DFT results

[transition-state theory on HSE06-D3(BJ)//r2SCAN+rVV10] β-ZrF₄(100) + 1 ZrF₄ unit, ligand transfer F* + Zn(C2H5)2 → C2H5* + ZnF(C2H5), which hands C2H5 to the added Zr atom (originally bonded to 6 F), 1.54 nm² slab cell (remark: r2SCAN+rVV10 missed its lab check on barriers; a lower path may exist; the products lie above the transition state): log10 of the rate constant of crossing the barrier in s⁻¹ (from the adsorbed state, 150 °C) = 8.7, log10 of the rate constant of crossing the barrier in s⁻¹ (from the adsorbed state, 250 °C) = 9.4, log10 of the rate constant of crossing the barrier in s⁻¹ (from the adsorbed state, 350 °C) = 9.9
[transition-state theory on rev-vdW-DF2//r2SCAN+rVV10] hydroxylated hexagonal La₂O₃(0001) (10.0 OH nm⁻²), reaction O-H* + SiH3(NiPr2) → O-SiH3* + HNiPr2 (first ligand exchange), in-plane supercell area 1.20 nm² (remark: r2SCAN+rVV10 missed its lab check on barriers; a higher saddle may lie on the way): log10 of the rate constant of crossing the barrier in s⁻¹ (from the adsorbed state, 100 °C) = 10.8, log10 of the rate constant of crossing the barrier in s⁻¹ (from the adsorbed state, 200 °C) = 11.2, log10 of the rate constant of crossing the barrier in s⁻¹ (from the adsorbed state, 300 °C) = 11.5, log10 of the rate constant of crossing the barrier in s⁻¹ (from the adsorbed state, 400 °C) = 11.7
[transition-state theory on r2SCAN+rVV10] β-Si₃N₄(0001) (NH₂: 6.0/nm², NH: 6.0/nm²), reaction N-H* + B(OEt)3 → N-B(OEt)2* + EtOH (first ligand exchange), A_cell = 1.50 nm² (remark: this method missed its lab check on barriers): log10 of the rate constant of crossing the barrier in s⁻¹ (from the adsorbed state, 100 °C) = -3.5, log10 of the rate constant of crossing the barrier in s⁻¹ (from the adsorbed state, 200 °C) = -0.2, log10 of the rate constant of crossing the barrier in s⁻¹ (from the adsorbed state, 300 °C) = 2.0, log10 of the rate constant of crossing the barrier in s⁻¹ (from the adsorbed state, 400 °C) = 3.5
[transition-state theory on rev-vdW-DF2//r2SCAN+rVV10] (101) surface of α-cristobalite SiO₂ with 4.9 Q³ silanols per nm², reaction O-Si(NCO)3* + H2O → O-Si(NCO)2(OH)* + HNCO (co-reactant's ligand exchange; following O-H* + Si(NCO)4 → O-Si(NCO)3* + HNCO; the grafted Si is bonded to one O of the surface), A_cell = 1.63 nm² (remark: r2SCAN+rVV10 missed its lab check on barriers): log10 of the rate constant of crossing the barrier in s⁻¹ (from the adsorbed state, 300 °C) = 3.7, log10 of the rate constant of crossing the barrier in s⁻¹ (from the adsorbed state, 400 °C) = 4.7
[transition-state theory on r2SCAN+rVV10] pristine rutile TiO₂(110), ligand transfer O* + Hacnac → O-H* + acnac* (acnac = 4-iminopent-2-en-2-olate), which hands acnac to a top Ti atom (originally bonded to 5 O), 1.15 nm² slab cell (remark: not checked against measurements; sensitive to the slab's thickness): log10 of the rate constant of crossing the barrier in s⁻¹ (from the adsorbed state, 150 °C) = 6.8, log10 of the rate constant of crossing the barrier in s⁻¹ (from the adsorbed state, 250 °C) = 7.9, log10 of the rate constant of crossing the barrier in s⁻¹ (from the adsorbed state, 350 °C) = 8.7
[transition-state theory on rev-vdW-DF2//r2SCAN+rVV10] dimerized silicon (100)-(2×1) whose dimers each carry one hydrogen atom and one OH group, the latter always on the same side of the row, reaction O-H* + O-SiH2(NEt2)* → (O)2SiH2* + HNEt2 (later ligand exchange; following O-H* + SiH2(NEt2)2 → O-SiH2(NEt2)* + HNEt2; the grafted Si is bonded to one O of the surface), A_cell = 1.18 nm² (remark: r2SCAN+rVV10 missed its lab check on barriers; may be largely strain): log10 of the rate constant of crossing the barrier in s⁻¹ (100 °C) = 1.9, log10 of the rate constant of crossing the barrier in s⁻¹ (200 °C) = 4.1, log10 of the rate constant of crossing the barrier in s⁻¹ (300 °C) = 5.6, log10 of the rate constant of crossing the barrier in s⁻¹ (400 °C) = 6.6
[transition-state theory on HSE06-D3(BJ)//r2SCAN+rVV10] hydroxylated α-phase Al₂O₃(0001) at 15.3 bridging OH per nm², reaction O-H* + AlMeCl2 → O-AlCl2* + CH4 (first ligand exchange), A_cell = 1.37 nm² (remark: r2SCAN+rVV10 missed its lab check on barriers): log10 of the rate constant of crossing the barrier in s⁻¹ (from the adsorbed state, 100 °C) = 3.7, log10 of the rate constant of crossing the barrier in s⁻¹ (from the adsorbed state, 200 °C) = 5.8, log10 of the rate constant of crossing the barrier in s⁻¹ (from the adsorbed state, 300 °C) = 7.1, log10 of the rate constant of crossing the barrier in s⁻¹ (from the adsorbed state, 400 °C) = 8.1
[transition-state theory on HSE06-D3(BJ)//r2SCAN+rVV10] Ge(100)-(2×1) with H-Ge-Ge-H surface dimers, reaction Ge-H* + GaMe3 → Ge-Me* + GaHMe2 (ligand's swap with surface hydrogen), in-plane supercell area 1.28 nm² (remark: not checked against measurements): log10 of the rate constant of crossing the barrier in s⁻¹ (from the adsorbed state, 300 °C) = 1.3, log10 of the rate constant of crossing the barrier in s⁻¹ (from the adsorbed state, 400 °C) = 2.9
[transition-state theory on ωB97M-V//r2SCAN+rVV10] (111) facet of CaF₂, ligand transfer F* + Sn(acac)2 → acac* + SnF(acac), which hands acac to a top Ca atom (originally bonded to 7 F), 1.52 nm² slab cell (remark: r2SCAN+rVV10 missed its lab check on barriers; a higher saddle may lie on the way; a lower path may exist; the products lie above the transition state): log10 of the rate constant of crossing the barrier in s⁻¹ (from the adsorbed state, 150 °C) = 2.8, log10 of the rate constant of crossing the barrier in s⁻¹ (from the adsorbed state, 250 °C) = 4.7, log10 of the rate constant of crossing the barrier in s⁻¹ (from the adsorbed state, 350 °C) = 5.9
[transition-state theory on RPBE//r2SCAN+rVV10] OH-terminated amorphous Ta₂O₅ (4.7 OH/nm²), reaction O-H* + O-TiCl3* → (O)2TiCl2* + HCl (later ligand exchange; following O-H* + TiCl4 → O-TiCl3* + HCl; the grafted Ti is bonded to two O and one OH of the surface), in-plane supercell area 1.27 nm² (remark: r2SCAN+rVV10 missed its lab check on barriers; may be largely strain; one patch of a glass that a learned potential made): log10 of the rate constant of crossing the barrier in s⁻¹ (100 °C) = 7.5, log10 of the rate constant of crossing the barrier in s⁻¹ (200 °C) = 8.5, log10 of the rate constant of crossing the barrier in s⁻¹ (300 °C) = 9.2, log10 of the rate constant of crossing the barrier in s⁻¹ (400 °C) = 9.7
[transition-state theory on ωB97M-V//r2SCAN+rVV10] (0001) facet of LaF₃, ligand transfer F* + BCl3 → Cl* + BFCl2, which hands Cl to a top La atom (originally bonded to 9 F; already with 2 Cl in place of as many F), 1.33 nm² slab cell (remark: r2SCAN+rVV10 missed its lab check on barriers; other bonds change too; the products lie above the transition state; the saddle may be that of another motion): log10 of the rate constant of crossing the barrier in s⁻¹ (from the adsorbed state, 150 °C) = 8.9, log10 of the rate constant of crossing the barrier in s⁻¹ (from the adsorbed state, 250 °C) = 9.5, log10 of the rate constant of crossing the barrier in s⁻¹ (from the adsorbed state, 350 °C) = 10.0
[transition-state theory on r2SCAN+rVV10] GaN(0001), with OH on three in four of the top Ga atoms and H2O on the rest, reaction O-H* + AlMe3 → O-AlMe2* + CH4 (first ligand exchange), 1.05 nm² cell (remark: this method missed its lab check on barriers; other bonds change too; the polar slab has an unscreened field): log10 of the rate constant of crossing the barrier in s⁻¹ (from the adsorbed state, 100 °C) = 9.2, log10 of the rate constant of crossing the barrier in s⁻¹ (from the adsorbed state, 200 °C) = 10.0, log10 of the rate constant of crossing the barrier in s⁻¹ (from the adsorbed state, 300 °C) = 10.5, log10 of the rate constant of crossing the barrier in s⁻¹ (from the adsorbed state, 400 °C) = 10.9
[transition-state theory on rev-vdW-DF2//r2SCAN+rVV10] Si₀.₅Ge₀.₅(100) with Si–OH and Ge–H on each Si–Ge dimer, placed on alternate sides of the dimer row, reaction O-H* + Si2Cl6 → O-Si(SiCl3)Cl2* + HCl (first ligand exchange; SiCl3 = trichlorosilyl), in-plane supercell area 1.22 nm² (remark: r2SCAN+rVV10 missed its lab check on barriers; one random arrangement of the alloy): log10 of the rate constant of crossing the barrier in s⁻¹ (from the adsorbed state, 300 °C) = 7.5, log10 of the rate constant of crossing the barrier in s⁻¹ (from the adsorbed state, 400 °C) = 8.1
[transition-state theory on RPBE//r2SCAN+rVV10] otherwise clean GaP(110), reaction Al(CH3)2* → AlCH3* + CH3* (decomposition of an adsorbed fragment; the group's CH3 moves to a surface Ga atom that is bonded to its site, and its Al atom bonds to a surface P atom that is two bonds from its site) at two bonded surface atoms (Ga-CH3 and P-Al(CH3)2), 1.25 nm² cell (remark: r2SCAN+rVV10 missed its lab check on barriers; the surface rearranged as it relaxed): log10 of the rate constant of crossing the barrier in s⁻¹ (from the start of the path, 400 °C) = 9.2, log10 of the rate constant of crossing the barrier in s⁻¹ (from the start of the path, 550 °C) = 9.9, log10 of the rate constant of crossing the barrier in s⁻¹ (from the start of the path, 700 °C) = 10.3
[transition-state theory on rev-vdW-DF2//r2SCAN+rVV10] otherwise unpassivated InP(110) surface, reaction Cl* + H* → HCl(g) (recombinative desorption) at two bonded surface atoms (In-Cl and P-H), in-plane supercell area 1.47 nm² (remark: r2SCAN+rVV10 missed its lab check on barriers; the products lie above the transition state): log10 of the rate constant of crossing the barrier in s⁻¹ (400 °C) = 4.0, log10 of the rate constant of crossing the barrier in s⁻¹ (550 °C) = 5.6, log10 of the rate constant of crossing the barrier in s⁻¹ (700 °C) = 6.8
[transition-state theory on r2SCAN+rVV10] adsorbate-free Al(111), reaction Et* + H* → C2H6 (ligand's removal by adsorbed hydrogen; following C2H6 → Et* + H*), in-plane supercell area 1.10 nm² (remark: not checked against measurements): log10 of the rate constant of crossing the barrier in s⁻¹ (100 °C) = 1.6, log10 of the rate constant of crossing the barrier in s⁻¹ (200 °C) = 4.1, log10 of the rate constant of crossing the barrier in s⁻¹ (300 °C) = 5.7, log10 of the rate constant of crossing the barrier in s⁻¹ (400 °C) = 6.9